RPBE ΔSCF on r2SCAN+rVV10 geometries gives a surface Ta atom (bonded to 5 N, and to In of the adsorbate; 0.6 Å below the adsorbate-free surface's top heavy atom) beside reacted InMe3 (split into CH3In (on Ta) and 2 × CH3 (on Ta)) on distorted, bare (100) slab of cubic TaN (at a coverage of 0.65/nm²) (remark: its lab check passed, but had no case like this; the thin slab distorts; the surface is metastable, as it has a lower form; the slab is probably too thin, so it may be 0.4 eV off; other products may be lower) an EB(Ta 4f7/2) − EB(substrate Ta 4f7/2) of -0.28 eV.